First-principles data

| Crystal | Symmetry | System | Method | Work function [eV] |
|---|---|---|---|---|
| hexagonal GeHf6Sn2 | P-62m | (10-10) facet, 13.1 Å film | PBEsol | 4.07 |